AgNi3Al4 (space group Cmmm, orthorhombic); DFT-PBEsol; E_f: -0.5 eV/atom